{"compound": "rhombohedral Ge₃Te₄", "space_group": "R3̄m, rhombohedral", "method": "r2SCAN", "ΔE_f [eV atom⁻¹]": -0.01}
{"compound": "orthorhombic Hf-Zr-Rh compound HfZrRh₂ (010) surface", "space_group": "Cmcm, orthorhombic", "method": "r2SCAN", "hydrogen adsorption energy calculated with the r²SCAN functional [eV]": -0.678}
{"compound": "orthorhombic ZrTaSi (zirconium tantalum silicide)", "space_group": "Pnma, orthorhombic", "method": "r2SCAN", "mean atomic volume [Å³ per atom]": 17.9}
{"compound": "Cu2InGaSeS3", "space_group": "P1", "method": "HSE06 with spin-orbit coupling where it matters, averaged at 300 K, over all directions", "direction-averaged hole mass from HSE06 [m_e]": 0.81}
{"compound": "monoclinic Fe-Ni compound Fe₂Ni₅ (201) surface", "space_group": "C2/c, monoclinic", "method": "r2SCAN", "fluorine adsorption energy calculated with the r²SCAN functional [eV]": -1.07}
{"compound": "tetragonal Ba₁₂Al₁₄O₃₃ (barium aluminum oxide)", "space_group": "I4̄, tetragonal", "method": "r2SCAN", "magnetization M [μ_B/atom]": 0.00}
{"compound": "tetragonal Tc-Ni compound TcNi", "space_group": "P4/mmm, tetragonal", "method": "r2SCAN", "charge-current spin polarization P_j (majority spin positive) [%]": 0.00, "smallest principal value of the plasma frequency tensor [eV]": 5.85, "largest plasma energy ħω_p along any direction [eV]": 8.60, "resistivity–mean free path product [10⁻¹⁶ Ω m²]": 5.4, "ρλ figure of merit along the optimum axis [10⁻¹⁶ Ω m²]": 3.9, "product of bulk resistivity and mean free path along the least favourable axis [10⁻¹⁶ Ω m²]": 6.9}
{"compound": "Li5Fe3Ti2O10", "space_group": "P1", "method": "r²SCAN+U", "magnetization M [μ_B/atom]": 0.00}
{"compound": "orthorhombic W-Mo compound W₁₃Mo₃", "space_group": "Amm2, orthorhombic", "method": "r2SCAN", "magnetization M [μ_B/atom]": 0.00}
{"compound": "wadeite-type Rb₂SnSi₃O₉", "method": "r²SCAN+rVV10", "ΔE_f [eV atom⁻¹]": -2.74}
{"compound": "tetragonal hafnium germanate (001) surface", "space_group": "I4₁/a, tetragonal", "method": "r2SCAN", "E_ads of CO (this calculation's functional) [eV]": -0.34}
{"compound": "hexagonal Cu-Zn compound CuZn₇", "space_group": "P6̄m2, hexagonal", "method": "r²SCAN+rVV10", "B_0 [GPa]": 111}
{"compound": "BaAu2S2", "space_group": "I41/amd", "system": "(001) surface", "method": "r²SCAN+rVV10", "surface energy per unit area [J/m2]": 0.71}
{"compound": "orthorhombic Ca-Pd-Pb compound Ca₂Pd₂Pb", "space_group": "Fdd2, orthorhombic", "system": "no spin", "method": "r2SCAN", "calculated band-gap energy [eV]": 0.00}
{"compound": "LiZr3Te6", "space_group": "P-3m1", "method": "r2SCAN", "ΔE_f [eV atom⁻¹]": -1.09}
{"compound": "monoclinic SiTeS", "space_group": "P2₁/c, monoclinic", "method": "r²SCAN+rVV10", "mass per unit volume [g/cm³]": 3.56, "energy relative to the most stable decomposition products [meV/atom]": 29, "E_coh per atom [eV atom⁻¹]": 3.84}